Calculated properties

r2SCAN meta-GGA run on lithium tantalum niobium oxide (Li2TaNbO6) (P4/m) (remark: doubtful: it includes the strain energy of another functional's geometry) finished: enthalpy of formation = -2.7 eV per atom
PET-MAD-S 1.6 (machine-learned potential) run on IrPS (Pmn21) finished: enthalpy of formation = -0.8 eV per atom
PBE+D3(BJ) run on Nb3VS4Se4 (P-3m1) finished: enthalpy of formation = -1.0 eV per atom
PET-OMat-S (machine-learned potential) run on ordered Sc0.5Al0.5N (P-3m1) finished: enthalpy of formation = -1.5 eV per atom
PET-OMat-S (machine-learned potential) run on In2B2P3As (Pm) finished: enthalpy of formation = 0.2 eV per atom
DFT (PBEsol) run on hafnium niobium titanium silicide (HfNbTi2Si4) (Pmmm) finished: enthalpy of formation = -0.5 eV per atom
rev-vdW-DF2 run on lead hafnium titanium oxide (Pb2HfTiO6) (Pmm2) (remark: doubtful: it includes the strain energy of another functional's geometry) finished: enthalpy of formation = -2.6 eV per atom
DFT (PBEsol) run on C49 hafnium disilicide (Cmcm) finished: enthalpy of formation = -0.7 eV per atom
DFT (PBE) run on ordered CoSi0.25Ge0.75 (R3) (remark: doubtful: it includes the strain energy of another functional's geometry) finished: enthalpy of formation = -0.3 eV per atom
DFT (PBE) run on lanthanum ruthenium scandium oxide (La2RuScO6) (I4/m) (remark: doubtful: it includes the strain energy of another functional's geometry) finished: enthalpy of formation = -2.7 eV per atom
optB88-vdW run on Sn3TeSe5 (P3m1) (remark: doubtful: it includes the strain energy of another functional's geometry) finished: enthalpy of formation = -0.2 eV per atom
r2SCAN meta-GGA run on ordered Ga0.75Al0.25Sb (P-4m2) finished: enthalpy of formation = -0.2 eV per atom
DFT (PBE) run on Ti2GaAl (Cmmm) finished: enthalpy of formation = -0.4 eV per atom
DFT (PBE) run on Cd2TeS (P-4m2) finished: enthalpy of formation = -0.5 eV per atom
DFT (PBE) run on PbTiO3 (P4mm) (remark: doubtful: it relaxed to a cell whose proportions differ from the given one's by over 8%) finished: enthalpy of formation = -2.4 eV per atom [experiment: formation enthalpy = -1145.2 kJ/mol, or -2.3738 eV/atom (tetragonal, 298 K)]
DFT (PBEsol) run on Sb6C5O5 (Cm) (remark: doubtful) finished: enthalpy of formation = 0.2 eV per atom
vdW-DF-cx run on CdSnSeTe (P4/mmm) finished: enthalpy of formation = -0.4 eV per atom
rev-vdW-DF2 run on LiPO2 (P4mm) finished: enthalpy of formation = -1.5 eV per atom
MACE-MPA-0 (machine-learned potential) run on Co3Au3Sn2 (Amm2) finished: enthalpy of formation = 0.2 eV per atom
DFT (PBE) run on TaSbV2O10 (P4) (remark: doubtful: it includes the strain energy of another functional's geometry) finished: enthalpy of formation = -2.1 eV per atom
PW91 run on defect chalcopyrite ZnGa2Se4 (I-4) finished: enthalpy of formation = -0.7 eV per atom
SevenNet-0 (machine-learned potential) run on lead tantalum tin oxide (Pb2TaSnO6) (P4/mmm) finished: enthalpy of formation = -1.8 eV per atom
DFT (PBE) run on ScSbSeTe2, 2D slab finished: enthalpy of formation = -0.8 eV per atom
DFT (PBE) run on niobium ruthenium nitride (NbRuN2) (P-6) (remark: doubtful: it includes the strain energy of another functional's geometry) finished: enthalpy of formation = -0.3 eV per atom